## monoclinic ZrO2, O_i-Si_Zr complex, charge -1, spin 1/2, about C1 symmetry, nucleus: Zr with 7 O at 2.08 to 2.21 Å, 3.28 Å from the atom with the most spin
DFT-HSE06 results
remark: this charge is never the stable one; the isotropic part is numerically unsure by about 3 MHz; the isotropic part lacks core polarization
zirconium-91 principal hyperfine coupling (smallest in magnitude): 4.04 MHz
intermediate-magnitude principal value of the ⁹¹Zr hyperfine tensor: 6.04 MHz
A(⁹¹Zr) principal value (largest in magnitude): 6.43 MHz